Simulation summary

crystal, case, theory, remark, stable charge with the Fermi level at the VBM of monoclinic HfO2 [e], stable charge with the Fermi level at the CBM of monoclinic HfO2 [e]
interstitial H near the interface of monoclinic HfO2(001) on amorphous SiO2, "3.4 Å into the amorphous SiO2 from interface 2, bonded to 1 O at charge +1, bonded to 1 Si at charge -1", DFT (r2SCAN), one site in one model; shallow levels aren't counted; its depth differs with its charge, 1, -1